Task: estimate the RPBE//r²SCAN+rVV10 result for the reaction HfCl* + F* + SiCl4(g) → HfCl2* + SiFCl3(g) at a top Hf atom (originally bonded to 5 F and 1 O) on F-covered amorphous HfO2 (6.7 F atoms/nm²) (1.19 nm² cell) (remark: not checked against measurements; a state may be metastable; one patch of a glass that a learned potential made; the surface is metastable, as it has a lower form).
Answer: reaction energy of ligand uptake -0.16 eV